DFT results

Task: estimate the RPBE on rescaled r2SCAN geometries result for an unsupported nanowire of diameter 0.95 nm with its axis along [2-1-10], made of MoP (P-6m2, No. 187) (16 atoms per repeat, as Mo8P8).
Answer: largest atomic magnetic moment 0.74 μB, lowest atomic magnetic moment (negative if opposed to the largest) -0.04 μB and net sum of the atomic magnetic moments (per 16-atom cell) 1.10 μB

Task: estimate the PBEsol on rescaled r2SCAN geometries result for an unsupported nanowire of diameter 0.44 nm with its axis along [100], made of TaAs (I4_1md, No. 109) (3 atoms per repeat, as TaAs2) (remark: the relaxation wasn't fully converged).
Answer: largest atomic magnetic moment 0.66 μB, lowest atomic magnetic moment (negative if opposed to the largest) -0.04 μB and net sum of the atomic magnetic moments (per 3-atom cell) 0.58 μB

Q: What does PBEsol on rescaled r2SCAN geometries give for an unsupported nanowire of diameter 0.44 nm with its axis along [111], made of ZrN (Fm-3m, No. 225) (10 atoms per repeat, as Zr5N5)?
A: The largest atomic magnetic moment is 0.16 μB, the lowest atomic magnetic moment (negative if opposed to the largest) is -0.02 μB and the net sum of the atomic magnetic moments (per 10-atom cell) is 0.50 μB.

Q: What does PBEsol on rescaled r2SCAN geometries give for a free-standing 0.63 nm diameter [111] nanowire of TiN (Fm-3m) (24 atoms per repeat, as Ti12N12)?
A: The largest atomic magnetic moment is 0.20 μB, the lowest atomic magnetic moment (negative if opposed to the largest) is -0.02 μB and the net sum of the atomic magnetic moments (per 24-atom cell) is 0.91 μB.

Q: What does RPBE on rescaled r2SCAN geometries give for an unsupported nanowire of diameter 0.43 nm with its axis along [110], made of NbAs (I4_1md, No. 109) (4 atoms per repeat, as Nb2As2)?
A: The largest atomic magnetic moment is 1.16 μB, the lowest atomic magnetic moment (negative if opposed to the largest) is -0.77 μB and the net sum of the atomic magnetic moments (per 4-atom cell) is 0.39 μB.

Task: estimate the RPBE on rescaled r2SCAN geometries result for a free-standing (10-10) slab, 1.17 nm thick, of Ru (P6_3/mmc, No. 194) (10 atomic layers, both faces Ru-terminated and cut 0.78 Å above the next layer, with 8.7 N atoms/nm² adsorbed in an ordered layer on the top face) (remark: functionals differ widely on its moments).
Answer: largest atomic magnetic moment 0.27 μB, lowest atomic magnetic moment (negative if opposed to the largest) 0.00 μB and net sum of the atomic magnetic moments (per 11-atom cell) 0.37 μB

Q: What does PBEsol on rescaled r2SCAN geometries give for a free-standing (100) slab, 0.44 nm thick, of CoSi (P2_13, No. 198) (8 atomic layers, both faces Co/Si-terminated and cut 1.32 Å above the next Co/Si layer) (remark: functionals differ widely on its moments)?
A: The largest atomic magnetic moment is 0.51 μB, the lowest atomic magnetic moment (negative if opposed to the largest) is -0.01 μB and the net sum of the atomic magnetic moments (per 8-atom cell) is 1.06 μB.

Q: What does RPBE on rescaled PBEsol geometries give for a free-standing (100) slab, 1.73 nm thick, of Co (Fm-3m, No. 225) (10 atomic layers)?
A: The largest atomic magnetic moment is 1.88 μB, the lowest atomic magnetic moment (negative if opposed to the largest) is 1.69 μB and the net sum of the atomic magnetic moments (per 10-atom cell) is 17.40 μB.

Q: What does r²SCAN give for a free-standing 0.55 nm diameter [100] nanowire of TiSi2 (Cmcm) (6 atoms per repeat, as Ti2Si4) (remark: magnetic here, unlike the bulk, perhaps spuriously)?
A: The largest atomic magnetic moment is 0.54 μB, the lowest atomic magnetic moment (negative if opposed to the largest) is -0.11 μB and the net sum of the atomic magnetic moments (per 6-atom cell) is 0.55 μB.

Q: What does r²SCAN give for a free-standing (111) slab, 0.18 nm thick, of Mo (Im-3m, No. 229) (2 atomic layers) (remark: magnetic here, unlike the bulk, perhaps spuriously)?
A: The largest atomic magnetic moment is 2.80 μB, the lowest atomic magnetic moment (negative if opposed to the largest) is -2.80 μB and the net sum of the atomic magnetic moments (per 2-atom cell) is 0.00 μB.

Task: estimate the RPBE on rescaled r2SCAN geometries result for an unsupported nanowire of diameter 0.46 nm with its axis along [0001], made of Os (P6_3/mmc, No. 194) (5 atoms per repeat) (remark: the relaxation wasn't fully converged; functionals differ widely on its moments).
Answer: largest atomic magnetic moment 0.57 μB, lowest atomic magnetic moment (negative if opposed to the largest) -0.04 μB and net sum of the atomic magnetic moments (per 5-atom cell) 0.63 μB

Task: estimate the RPBE on rescaled r2SCAN geometries result for a free-standing 1.21 nm thick (110) film of Rh (Fm-3m) (9 atomic layers, with 9.8 Cl atoms/nm² adsorbed in an ordered layer on the top face) (remark: functionals differ widely on its moments).
Answer: largest atomic magnetic moment 0.00 μB

Q: What does RPBE on rescaled r2SCAN geometries give for an unsupported nanowire of diameter 0.59 nm with its axis along [100], made of TiSi (Pnma, No. 62) (12 atoms per repeat, as Ti6Si6) (remark: partly reconstructed from the ideal cut)?
A: The largest atomic magnetic moment is 0.89 μB, the lowest atomic magnetic moment (negative if opposed to the largest) is -0.80 μB and the net sum of the atomic magnetic moments (per 12-atom cell) is 1.34 μB.

Task: estimate the PBEsol on rescaled r2SCAN geometries result for a free-standing 0.19 nm thick (100) film of Ir (Fm-3m) (1 atomic layer) (remark: the relaxation wasn't fully converged; functionals differ widely on its moments).
Answer: largest atomic magnetic moment 0.40 μB and net sum of the atomic magnetic moments (per 1-atom cell) 0.40 μB

Q: What does RPBE on rescaled r2SCAN geometries give for a free-standing 0.61 nm diameter [110] nanowire of NiAl (Pm-3m) (10 atoms per repeat, as Al5Ni5) (remark: functionals differ widely on its moments; its moments gain little, and may vanish with more k-points)?
A: The largest atomic magnetic moment is 0.00 μB.

Q: What does r²SCAN give for cleavage fracture along a (10-10) sheet of H_i defects in AlN (P6_3mc, No. 186) (wurtzite structure, 6.47 H per nm² or 1 per primitive cell of the plane, neutral cell, cut between atomic planes 1.79 Å apart, with Al and N outermost on both sides)?
A: The largest atomic magnetic moment (at a rigid opening of 0.25 Å) is 0.30 μB, the largest atomic magnetic moment (at a rigid opening of 0.45 Å) is 0.29 μB, the largest atomic magnetic moment (at a rigid opening of 0.65 Å) is 0.28 μB, the largest atomic magnetic moment (at a rigid opening of 0.9 Å) is 0.26 μB, the largest atomic magnetic moment (at a rigid opening of 1.4 Å) is 0.24 μB and the largest atomic magnetic moment (at a rigid opening of 2.2 Å) is 0.29 μB.